{"formula": "CuC10N2H6Br6", "sg": "P-1, #2", "xc": "r2SCAN+rVV10", "other spins edge below the valence band top [eV]": 0.52, "other spins edge above the conduction band bottom [eV]": 1.52}
{"formula": "Cs2UBr5Cl", "sg": "I4mm, #107", "xc": "r2SCAN+U", "other spins edge below the valence band top [eV]": 0.91, "other spins edge above the conduction band bottom [eV]": 0.98}
{"formula": "EuAgP4O12", "sg": "P2_1/c, #14", "xc": "r2SCAN", "other spins edge below the valence band top [eV]": 0.10, "other spins edge above the conduction band bottom [eV]": 4.04}
{"formula": "Cs2AgF4", "sg": "Cmce", "xc": "r2SCAN", "other spins edge below the valence band top [eV]": 0.50, "other spins edge above the conduction band bottom [eV]": 3.45}